formula, symmetry, method, remark, result
Mo3S3I, No. 148, HSE06 hybrid DFT, -, density of states within about 0.4 eV of the Fermi level 0.457 states/eV per atom
Bi4Cd3MgNa2Rb2, No. 42, HSE06 hybrid DFT, doubtful: it includes the strain energy of another functional's geometry, energy of mixing from RbNaMg2Bi2 and RbNaCd2Bi2 in the P4mm structure -3.079 meV/atom